First-principles data

gas-phase reaction Pt(CH3)2(cod) → Pt(cod) + C2H6, cod: 1,5-cyclooctadiene by optB88-vdW//PBE0-D3(BJ) (remark: not checked against measurements) → reaction enthalpy at 298 K 171.5 kJ/mol
SiF₄ on the bare AlN(101̄0) surface, coverage 1.08 per nm², reacted: split into SiF3 (on Al and N) and F (on Al), 1 Si-F bond opened by rev-vdW-DF2//r2SCAN+rVV10 (remark: not checked against measurements; other products may be lower) → reactive adsorption energy from the gas (negative if exothermic) -3.37 eV
amorphous In-Ga-Zn oxide (In:Ga:Zn = 2:1:3), hydroxyl's O at interstitial H (charge +1) by LAK on r2SCAN geometries (remark: such values missed their lab check; a learned potential made the glass; some sites include a lasting rearrangement of the glass) → size of the quadrupole coupling C_Q of ¹⁷O (mean over 8 sites) 5.03 MHz, size of the quadrupole coupling C_Q of ¹⁷O (lowest of 8 sites) 3.10 MHz, size of the quadrupole coupling C_Q of ¹⁷O (highest of 8 sites) 6.53 MHz, scatter (1σ) of the size of the quadrupole coupling C_Q of ¹⁷O (over 8 sites) 1.10 MHz
one H sitting in an O vacancy of amorphous In-Ga oxide having In:Ga = 1:2, EF = EC, with ½O₂ and ½H₂ as reference states by DFT (r2SCAN) (remark: a learned potential made the glass; not checked against measurements) → standard deviation over sites of the formation energy (charge +1) 0.35 eV
a-InGaZnO₄ (low density, 4.75 g/cc), O atom (bonded to 1 In, 2 Ga and 1 Zn; to 2 Ga and 1 Zn without the defect; 3.69 Å from the defect) at an O vacancy holding one H (charge -1; as H on metal; the missing O was bonded to 1 Ga and 3 Zn; nearest metals Ga at 1.7 Å, Zn at 1.8 Å, Zn at 2.1 Å, Ga at 3.7 Å and In at 3.7 Å) by DFT (r2SCAN) (remark: such values missed their lab check; a learned potential made the glass; it may ionize in a larger cell; metals trap two of the electrons, and in HSE06 such forms are almost never as stable as charge +1) → quadrupole coupling C_Q of ¹⁷O -3.48 MHz, field-gradient asymmetry η 0.78
e + C₂F₃ → F + C₂F₂+ + 2e (dissociative ionization, gas phase), parent molecule: trifluorovinyl radical by B2GP-PLYP-D3(BJ)//ωB97X-D3(BJ) (remark: not checked against measurements) → thermochemical threshold energy at 0 K 14.07 eV
tetragonal WSi₂ in I4/mmm, tetragonal, germanium atoms randomly occupying silicon lattice sites, Si-site fraction 5%, overall site fraction 3.2/100 by DFT (PBEsol) → typical distance from Ge to the nearest Ge 5.16 Å, typical distance from Ge to the nearest W 2.63 Å, typical distance from Ge to the nearest Si 2.62 Å, typical distance from W to the nearest W 3.20 Å, typical distance from W to the nearest Si 2.60 Å, typical distance from Si to the nearest Si 2.59 Å
the reaction BH2OC(CF3)(CHC(CF3)(O))* → BHOC(CF3)(CHC(CF3)(O))* + H* on Ir(111) by harmonic transition-state theory on RPBE//rev-vdW-DF2 (remark: the saddle has no imaginary mode on a rigid slab; the barrier may be too low, as DFT didn't follow the whole path; the barrier may be far too high, as the path may not begin at the reactant's lowest pose) → log10 of the backward rate constant in s⁻¹ (300 °C, per site at unit coverages) 4.6, log10 of the reaction probability per collision from the gas (300 °C) -11.5
heavily hydrogen-doped ZnO (P63mc, 2.78% of the oxygen replaced, 1.2×10²¹ dopant atoms/cm³), periodic dopant array, charge state q = 0, cell fixed to the undoped r2SCAN lattice, local symmetry 3m, no SOC by TASK on r2SCAN geometries (remark: not checked against measurements; another form is close in energy, and other methods may prefer it) → band velocity relative to the undoped band's (corrected for the array's band folding, at the Fermi surface) 0.85, spectral weight kept by the unfolded band (at the Fermi surface) 85 %, share of the band on H (at the Fermi surface) 0.8 %, share of the band on the replaced atom before doping (at the Fermi surface) 1.5 %
adsorbed Cu monomer on a pseudomorphic Au double layer on Ru(0001) by transition-state theory on r2SCAN+rVV10 (remark: not checked against measurements; the added element's arrangement is assumed; only a scale, as the barrier is under 3 kT) → rate per path of hopping in the easiest direction (100 °C) 1.7e+11 s⁻¹, rate per path of hopping in the easiest direction (250 °C) 3.7e+11 s⁻¹, rate per path of hopping in the easiest direction (400 °C) 5.8e+11 s⁻¹
polar orthorhombic (Pca21) HfO₂ with C on 3.12% of the cation sites, cell relaxed to zero stress, single Hf₃₁CO₆₄ SQS, lowest-energy polarization inversion path found with no imposed uniformity, 32 f.u. by r2SCAN+rVV10 → volume per cation site (at the transition state) 33.05 Å³, calculated band gap (at the transition state) 3.65 eV
the reaction MoO(OH)* → MoO2* + H* on Mo(321) by rev-vdW-DF2 (remark: this method puts whole depositions too far uphill) → reaction energy (each species adsorbed separately) -1.37 eV